{"compound": "AuCl", "space_group": "I4_1/amd", "experiment": "formation enthalpy -35.2 kJ/mol, or -0.182 eV/atom (298 K)", "method": "r²SCAN+rVV10", "heat of formation [eV per atom]": -0.31}
{"compound": "Lu3AuN", "space_group": "Pm-3m", "method": "r2SCAN", "heat of formation [eV per atom]": -1.15}
{"compound": "Cu3(SeO3)2Cl2", "space_group": "C2/m", "method": "r²SCAN+rVV10", "heat of formation [eV per atom]": -0.82}
{"compound": "Tl3BiCl6", "space_group": "P4_2/mmc", "method": "PBE", "heat of formation [eV per atom]": -1.08}
{"compound": "TlLuSe2", "space_group": "P6_3/mmc", "method": "r²SCAN+rVV10", "heat of formation [eV per atom]": -1.54}
{"compound": "Li3In", "space_group": "Fm-3m", "method": "r2SCAN", "heat of formation [eV per atom]": -0.28}
{"compound": "orthorhombic LaYO3", "space_group": "Pnma", "method": "r2SCAN", "heat of formation [eV per atom]": -3.76}
{"compound": "U2Rh2Sn", "space_group": "P4/mbm", "method": "PBE", "heat of formation [eV per atom]": -0.46}
{"compound": "K7CuF9", "space_group": "R3m", "method": "r2SCAN", "heat of formation [eV per atom]": -2.73}
{"compound": "Li7Lu8AuO16", "space_group": "Pm", "method": "HSE06", "heat of formation [eV per atom]": -2.90}
{"compound": "La3Cr2N6", "space_group": "I4/mmm", "system": "spin polarization neglected", "method": "r2SCAN", "heat of formation [eV per atom]": -1.16}
{"compound": "H2SeO4", "space_group": "P212121", "experiment": "formation enthalpy -530.1 kJ/mol, or -0.7849 eV/atom (298 K)", "method": "r²SCAN+D4", "heat of formation [eV per atom]": -0.77}
{"compound": "Nb4AlC3", "space_group": "P63/mmc", "method": "r2SCAN", "heat of formation [eV per atom]": -0.65}
{"compound": "MnFeGe", "space_group": "P-3m1", "method": "r²SCAN+rVV10", "heat of formation [eV per atom]": -0.09}
{"compound": "La2FeRhO6", "space_group": "P2_1/c", "method": "PBE", "heat of formation [eV per atom]": -2.26}
{"compound": "Zr2Te", "space_group": "P6_3/mmc", "method": "r2SCAN", "heat of formation [eV per atom]": -0.62}
{"compound": "Rb2Au2Ga", "space_group": "Cmcm", "method": "r2SCAN", "heat of formation [eV per atom]": -0.20}
{"compound": "NaGa4", "space_group": "I4/mmm", "method": "r2SCAN", "heat of formation [eV per atom]": -0.18}
{"compound": "Rb2FeF6", "space_group": "I4/mmm", "method": "PBE", "heat of formation [eV per atom]": -2.45}
{"compound": "TaOF3", "space_group": "P2_12_12_1", "method": "r²SCAN+rVV10", "heat of formation [eV per atom]": -3.32}
{"compound": "CaEuH4", "space_group": "P21/m", "method": "PBE", "heat of formation [eV per atom]": -0.57}
{"compound": "Li2RuCuAs2", "space_group": "P4/nmm", "method": "r²SCAN+rVV10", "heat of formation [eV per atom]": -0.49}
{"compound": "Gd3W2B10", "space_group": "P2/m", "method": "r2SCAN", "heat of formation [eV per atom]": -0.51}
{"compound": "Li2Ba2Te3", "space_group": "R-3m", "method": "PBE", "heat of formation [eV per atom]": -1.47}